beryllium-doped wurtzite ZnO (41.7% of cation sites), stress-free, single Zn28Be20O48 special quasirandom structure, collective polarization reversal through the hexagonal-BN-like intermediate by LDA (remark: not checked against measurements) → switching barrier 240.3 meV per formula unit, energy of the reversed state relative to the start, with the dopants left in place 1.0 meV per formula unit, spontaneous polarization (half the charge switched along c) 102.5 μC/cm²
Si-alloyed polar Pca2₁ ZrO2 with Si on 3.12% of cation sites, zero external stress, single Zr31SiO64 SQS cell, lowest-lying free (unconstrained) switching path found, 32-f.u. cell by r²SCAN (remark: not checked against measurements; the path passes a structure below both polar states) → switching barrier 1.4 meV per formula unit
gadolinium-doped wurtzite Ga0.75Sc0.25N (2.08% of cation sites), stress-free, single Ga35Sc12GdN48 special quasirandom structure, collective polarization reversal through the hexagonal-BN-like intermediate by r2SCAN+rVV10 (remark: not checked against measurements) → switching barrier 261.3 meV per formula unit, energy of the reversed state relative to the start, with the dopants left in place 5.3 meV per formula unit
polar orthorhombic (Pca21) HfO2 with Zr on 25% of the cation sites, with the dopants filling adjacent cation planes in turn, normal to the polar phase's c axis, stress-free, Hf24Zr8O64 cell, uniform polarization reversal with the polar and spacer layers swapping roles by GGA-PBEsol (remark: not checked against measurements; another path to the same state is lower) → switching barrier 92.1 meV per formula unit
C-alloyed polar Pca2₁ ZrO2 with C on 3.12% of cation sites, zero external stress, single Zr31CO64 SQS cell, lowest-lying free (unconstrained) switching path found, 32-f.u. cell by r2SCAN+rVV10 (remark: not checked against measurements) → switching barrier 64.9 meV per formula unit
polar orthorhombic (Pca21) HfO2 with Ca on 3.12% of the cation sites and compensating vacancies on 1.56% of the O sites, stress-free, one quasi-random Hf31CaO63 cell, uniform polarization reversal through the tetragonal structure by LDA (remark: not checked against measurements) → switching barrier 59.0 meV per formula unit, energy of the reversed state relative to the start, with the dopants left in place 15.9 meV per formula unit, spontaneous polarization (half the charge switched along c) 52.1 μC/cm²
gadolinium-doped wurtzite Al0.67Sc0.33N (4.17% of cation sites), stress-free, single Al30Sc16Gd2N48 special quasirandom structure, collective polarization reversal through the hexagonal-BN-like intermediate by GGA-PBEsol (remark: not checked against measurements) → switching barrier 65.6 meV per formula unit, energy of the reversed state relative to the start, with the dopants left in place 2.5 meV per formula unit
polar orthorhombic (Pca21) Hf0.5Zr0.5O2 with Sc on 6.25% of the cation sites and compensating vacancies on 1.56% of the O sites, +3% biaxially strained (001) film, disorder represented by a single Hf15Zr15Sc2O63 SQS, concerted polarization flip via Pbcm as the oxygens pass between cations from one side of their plane to the other by GGA-PBEsol (remark: not checked against measurements) → switching barrier 156.6 meV per formula unit, energy of the reversed state relative to the start, with the dopants left in place 2.9 meV per formula unit, spontaneous polarization (half the charge switched along c) 71.3 μC/cm²
polar orthorhombic (Pca21) ZrO2 with Ba on 3.12% of the cation sites and compensating vacancies on 1.56% of the O sites, zero external stress, single Zr31BaO63 SQS cell, concerted ferroelectric switching by O migration across the cation layers via Pbcm by HSE06 on r2SCAN+rVV10 geometries (remark: not checked against measurements) → switching barrier 156.0 meV per formula unit
wurtzite GaN with In on 33.3% of the cation sites, (0001) film at -2% biaxial strain, one quasi-random Ga32In16N48 cell, uniform polarization reversal through the layered hexagonal structure by r²SCAN (remark: not checked against measurements) → switching barrier 586.9 meV per formula unit, energy of the reversed state relative to the start, with the dopants left in place 0.2 meV per formula unit, spontaneous polarization (half the charge switched along c) 131.7 μC/cm²
polar orthorhombic (Pca21) Hf0.5Zr0.5O2 with Y on 6.25% of the cation sites, compensating vacancies on 1.56% of the O sites and uncompensated vacancies on 3.12% of the O sites, stress-free, one quasi-random Hf15Zr15Y2O61 cell, uniform polarization reversal with oxygen crossing the cation planes, through Pbcm by r2SCAN+rVV10 (remark: not checked against measurements) → switching barrier 143.0 meV per formula unit, energy of the reversed state relative to the start, with the dopants left in place 16.5 meV per formula unit, spontaneous polarization (half the charge switched along c) 66.3 μC/cm²
wurtzite AlN with Lu on 16.7% of the cation sites, (0001) film at +1% biaxial strain, one quasi-random Al40Lu8N48 cell, uniform polarization reversal through the layered hexagonal structure by GGA-PBEsol (remark: not checked against measurements) → switching barrier 273.2 meV per formula unit, energy of the reversed state relative to the start, with the dopants left in place 2.0 meV per formula unit, spontaneous polarization (half the charge switched along c) 115.2 μC/cm²